Calculated properties

When CaLaCo$_2$Ni$_6$B$_2$ in Cmmm, orthorhombic is calculated with DFT (r2SCAN), the mass density is 7.28 g/cm^3, the energy relative to the most stable decomposition products is 53 meV/atom, the cohesive energy of the solid is 4.92 eV atom⁻¹ and the DOS at E$_F$ is 0.43 per eV per atom.

We ran DFT (r2SCAN) on the (010) TiAlLa$_{4}$LiO$_{10}$ surface in Cmc2$_{1}$, #36 and found that its ionization energy is 4.5 eV.

When InGaV$_2$O$_6$ in Pna2$_1$, orthorhombic is calculated with hybrid DFT (HSE06), the average volume per atom is 11 A^3/atom.

When MgSiO$_2$(TeO$_3$) in Pbcn, orthorhombic is calculated with r2SCAN+rVV10, the magnetization M is 0.0 μ_B/atom.

We ran r2SCAN+rVV10 on Zr2AlSb2 in P-4c2 and found that its average volume per atom is 24 A^3/atom.

When CaLa2Fe3C6 in Amm2 is calculated with DFT (r2SCAN), the mass density is 5.55 g/cm^3, the energy relative to the most stable decomposition products is 69 meV/atom, the cohesive energy of the solid is 5.96 eV atom⁻¹ and the DOS at E$_F$ is 0.07 per eV per atom.

We ran DFT (r2SCAN) on a Ca$_2$RuTcO$_6$(21$\bar{1}$) slab in P2$_1$/c, monoclinic and found that its surface energy γ is 1.5 J m-2.

When Mg3TaO5 in P21/m is calculated with DFT (r2SCAN), the calculated band gap E$_g$ is 1.0 eV.

We ran DFT (r2SCAN) on Hf$_2$TaC in P4/nmm, tetragonal and found that its average volume per atom is 16 A^3/atom.

When Pr$_2$Cd$_3$Sb$_4$ in Pm, monoclinic (no spin) is calculated with r2SCAN+rVV10, the average volume per atom is 31 A^3/atom.

When Ni$_3$CoV$_4$Te$_8$ in Pm, monoclinic is calculated with r2SCAN+rVV10 (remark: the magnetic order is undecided), the magnetization M is 0.0 μ_B/atom.

We ran DFT (r2SCAN) on Fe$_6$SiB in P2$_1$/m, monoclinic and found that its average volume per atom is 11 A^3/atom.

When LiScRhBi in F$\bar{4}$3m, cubic is calculated with DFT (PBEsol), the compression modulus is 104 GPa.

When FePtSi$_2$ in Pmn2$_1$, orthorhombic is calculated with DFT (r2SCAN), the mass density is 9.39 g/cm^3, the energy relative to the most stable decomposition products is 46 meV/atom, the cohesive energy of the solid is 5.36 eV atom⁻¹ and the DOS at E$_F$ is 0.25 per eV per atom.

We ran DFT (r2SCAN) on AgNOF$_4$ in I4/m, tetragonal and found that its average volume per atom is 14 A^3/atom.

We ran hybrid DFT (HSE06) on ZnZrN$_2$ in Pna2$_1$, orthorhombic and found that its calculated minimum direct band gap is 4.04 eV and its calculated band gap including spin-orbit coupling is 3.74 eV.

We ran r2SCAN+rVV10 on GaGe in F$\bar{4}$3m, cubic (no spin) and found that its average volume per atom is 23 A^3/atom.

When Ni$_3$BiN in P4/mmm, tetragonal is calculated with r2SCAN+rVV10, the mass density is 9.24 g/cm^3 and the cohesive energy of the solid is 4.35 eV atom⁻¹.

We ran r2SCAN+rVV10 on a Mn$_4$SnTe$_2$(001) slab in I4/mmm, tetragonal and found that its ionization energy is 5.0 eV.

We ran DFT (r2SCAN) on the (01-15) surface of Zn2Co3IrS8 in R-3m (no spin) and found that its surface energy γ is 1.1 J m-2.

When BaMn$_3$FeF$_{11}$ in R3, rhombohedral is calculated with DFT (r2SCAN), the enthalpy of formation is -3.0 eV atom⁻¹.

When Mn$_3$Ir$_{13}$ in R$\bar{3}$m, rhombohedral is calculated with DFT (r2SCAN), the average volume per atom is 14 A^3/atom.

We ran r2SCAN+U on Zn3VO5 in P-1 and found that its mass density is 5.09 g/cm^3 and its energy relative to the most stable decomposition products is 64 meV/atom.

When Zr9C in Cmcm is calculated with DFT (r2SCAN), the enthalpy of formation is -0.2 eV atom⁻¹.